According to r2SCAN+rVV10, BaCa2OSb2Sr [No. 107] has a m*_DOS (electrons) of 0.29 m_0, an electron effective density of states (Nc) at 300 K of 4e+18 cm^-3, a spacing of the two lowest CBs of 1.00 eV, a mh of 0.32 m_0, an effective hole mass for density of states calculations of 1.0 m_0 and an effective density of states for holes at T = 300 K of 2.6e+19 cm^-3.
At the r2SCAN level, YAcO2Se [P4mm] shows a m*_DOS (electrons) of 1.2 m_0, an electron effective density of states (Nc) at 300 K of 3.5e+19 cm^-3, a spacing of the two lowest CBs of 1.50 eV, a mh of 1.1 m_0, an effective hole mass for density of states calculations of 2.5 m_0 and an effective density of states for holes at T = 300 K of 9.9e+19 cm^-3.
At the r2SCAN+rVV10 level, C14H16N2O3 [No. 2] shows a m*_DOS (electrons) of 8.0 m_0, an electron effective density of states (Nc) at 300 K of 5.7e+20 cm^-3, a spacing of the two lowest CBs of 0.06 eV, a mh of 4.7 m_0, an effective hole mass for density of states calculations of 5.5 m_0 and an effective density of states for holes at T = 300 K of 3.2e+20 cm^-3.
At the r2SCAN+U level, CoHLiO5S [No. 14] shows a m*_DOS (electrons) of 24 m_0, an electron effective density of states (Nc) at 300 K of 2.9e+21 cm^-3, an energy offset of the next same-spin conduction band of 0.04 eV, a mh of 7.5 m_0, an effective hole mass for density of states calculations of 10 m_0 and an effective density of states for holes at T = 300 K of 8e+20 cm^-3.
According to r2SCAN+U+rVV10, Br2CoCs2F2 [No. 12] has a m*_DOS (electrons) of 15 m_0, an electron effective density of states (Nc) at 300 K of 1.5e+21 cm^-3, an energy offset of the next same-spin conduction band of 0.42 eV, an exchange splitting between the conduction band minima of the two spin channels of 1.13 eV, a mh of 11 m_0 and an effective hole mass for density of states calculations of 8.6 m_0.
At the r2SCAN level, Na5Sn3Tl [No. 14] shows a m*_DOS (electrons) of 0.47 m_0, an electron effective density of states (Nc) at 300 K of 8.1e+18 cm^-3, a spacing of the two lowest CBs of 0.08 eV, a mh of 0.62 m_0, an effective hole mass for density of states calculations of 1.2 m_0 and an effective density of states for holes at T = 300 K of 3.1e+19 cm^-3.
According to r2SCAN, NaSb5O8 [P-1] has a m*_DOS (electrons) of 2.1 m_0, an electron effective density of states (Nc) at 300 K of 7.4e+19 cm^-3, a spacing of the two lowest CBs of 0.18 eV, a mh of 1.9 m_0, an effective hole mass for density of states calculations of 1.9 m_0 and an effective density of states for holes at T = 300 K of 6.4e+19 cm^-3.
At the r2SCAN+rVV10 level, (CH6N3)(BF4) [No. 160] shows a m*_DOS (electrons) of 3.0 m_0, an electron effective density of states (Nc) at 300 K of 1.3e+20 cm^-3, a spacing of the two lowest CBs of 2.12 eV, a mh of 5.0 m_0, an effective hole mass for density of states calculations of 11 m_0 and an effective density of states for holes at T = 300 K of 9.3e+20 cm^-3.
According to r2SCAN+rVV10, C35H33NO4S [P1] has a m*_DOS (electrons) of 13 m_0, an electron effective density of states (Nc) at 300 K of 1.2e+21 cm^-3, a spacing of the two lowest CBs of 0.77 eV, a mh of 9.2 m_0, an effective hole mass for density of states calculations of 6.0 m_0 and an effective density of states for holes at T = 300 K of 3.7e+20 cm^-3.
According to r2SCAN+rVV10, BaLa2Se4 [Cmcm] has a m*_DOS (electrons) of 0.72 m_0, an electron effective density of states (Nc) at 300 K of 1.5e+19 cm^-3, a spacing of the two lowest CBs of 0.07 eV, a mh of 1.4 m_0, an effective hole mass for density of states calculations of 2.7 m_0 and an effective density of states for holes at T = 300 K of 1.1e+20 cm^-3.
At the r2SCAN+rVV10 level, AgCsPu2S4 [No. 63] shows a m*_DOS (electrons) of 5.4 m_0, an electron effective density of states (Nc) at 300 K of 3.1e+20 cm^-3, an energy offset of the next same-spin conduction band of 0.00 eV, an exchange splitting between the conduction band minima of the two spin channels of 0.96 eV, a mh of 0.66 m_0 and an effective hole mass for density of states calculations of 0.37 m_0.
According to r2SCAN+rVV10, TlCu2Br2Cl [Cmcm] has a m*_DOS (electrons) of 0.62 m_0, an electron effective density of states (Nc) at 300 K of 1.2e+19 cm^-3, a spacing of the two lowest CBs of 0.51 eV, a mh of 4.5 m_0, an effective hole mass for density of states calculations of 7.0 m_0 and an effective density of states for holes at T = 300 K of 4.6e+20 cm^-3.
According to r2SCAN, Al4O9Sr3 [No. 2] has a m*_DOS (electrons) of 0.44 m_0, an electron effective density of states (Nc) at 300 K of 7.4e+18 cm^-3, a spacing of the two lowest CBs of 1.42 eV, a mh of 10 m_0, an effective hole mass for density of states calculations of 11 m_0 and an effective density of states for holes at T = 300 K of 8.6e+20 cm^-3.
At the r2SCAN+rVV10 level, CsCuNpSe3 [No. 63] shows a m*_DOS (electrons) of 5.6 m_0, an electron effective density of states (Nc) at 300 K of 3.3e+20 cm^-3, an energy offset of the next same-spin conduction band of 0.00 eV, a mh of 1.6 m_0, an effective hole mass for density of states calculations of 3.8 m_0 and an effective density of states for holes at T = 300 K of 1.9e+20 cm^-3.
At the r2SCAN+rVV10 level, ErK2Te4Y [No. 10] shows a m*_DOS (electrons) of 1.1 m_0, an electron effective density of states (Nc) at 300 K of 2.9e+19 cm^-3, a spacing of the two lowest CBs of 0.01 eV, a mh of 0.52 m_0, an effective hole mass for density of states calculations of 1.0 m_0 and an effective density of states for holes at T = 300 K of 2.5e+19 cm^-3.
According to r2SCAN+rVV10, C4H12O10Sr [No. 2] has a m*_DOS (electrons) of 4.9 m_0, an electron effective density of states (Nc) at 300 K of 2.7e+20 cm^-3, a spacing of the two lowest CBs of 0.02 eV, a mh of 6.1 m_0, an effective hole mass for density of states calculations of 7.3 m_0 and an effective density of states for holes at T = 300 K of 5e+20 cm^-3.